Calculated properties

Calculations on In4GeS4 (Pa-3) with derived from HSE06, and from the study of self-trapping (r²SCAN, with the carrier's self-interaction removed), with any spin-orbit correction yield a calculated energy gap, corrected for any spin-orbit coupling, minus the depth of the self-trapped hole (STH) state measured from the VBM of 1.54 eV.
With derived from HSE06, and from the study of self-trapping (r²SCAN, with the carrier's self-interaction removed), with any spin-orbit correction, we obtain for monoclinic LiKGe₂O₅ (P2₁/c, #14) a calculated energy gap, corrected for any spin-orbit coupling, minus the depth of the self-trapped hole (STH) state measured from the VBM of 2.65 eV.
Calculations on triclinic (C₆H₈ON₅)(NO₃) (P1̄, #2) with derived from HSE06, and from the study of self-trapping (r²SCAN+rVV10, with the carrier's self-interaction removed), with any spin-orbit correction yield a calculated energy gap, corrected for any spin-orbit coupling, minus the depth of the self-trapped hole (STH) state measured from the VBM of 3.24 eV.
With derived from HSE06, and from the study of self-trapping (r²SCAN+rVV10, with the carrier's self-interaction removed), with any spin-orbit correction, we obtain for triclinic N₃H₁₂NaSn₄F₁₂ (P1, #1) a calculated energy gap, corrected for any spin-orbit coupling, minus the depth of the self-trapped hole (STH) state measured from the VBM of 1.68 eV.
Calculations on tetragonal calcium aluminum selenide CaAl₂Se₄ (I4̄, #82) with derived from HSE06, and from the study of self-trapping (r²SCAN+rVV10, with the carrier's self-interaction removed), with any spin-orbit correction yield a calculated energy gap, corrected for any spin-orbit coupling, minus the depth of the self-trapped hole (STH) state measured from the VBM of 2.84 eV.